Simulation summary

Q: What does r2SCAN+rVV10 give for C12H14IN6O2S (P-1)?
A: The field gradient Vzz (S) is 3.64 ×10²¹ V/m², the field gradient's asymmetry (S) is 0.70, the quadrupole coupling size (S) is 6.10 MHz, the highest NQR line (S) is 3.29 MHz, the field gradient Vzz (I) is -4.31 ×10²¹ V/m² and the field gradient's asymmetry (I) is 0.90.

Task: estimate the r²SCAN result for orthorhombic In2ZnPt2PdTi3 (Amm2, orthorhombic).
Answer: mean Bader charge (Ti) 1.39 e, mean Bader charge (Pd) -1.01 e, mean Bader charge (Pt) -1.64 e, mean Bader charge (Zn) 0.00 e and mean Bader charge (In) 0.06 e

Task: estimate the r2SCAN+rVV10 result for C22H18Cu4I4N4S2 (P-1).
Answer: electron mass within layers 16 m_e, electron density of states mass 11 m_e, effective density of conduction states at 300 K 8.7e+20 per cm³, distance to the next conduction band 0.21 eV, hole mass 4.4 m_e and hole mass within layers 3.0 m_e

Task: estimate the r2SCAN+rVV10 shifted to the HSE06 gap result for monoclinic SnY2Rb2S6 (C2/m, monoclinic).
Answer: refractive index at 589 nm (perpendicular to the ab plane) 2.19, refractive index at 589 nm (along a) 2.43 and refractive index at 589 nm (along b) 2.43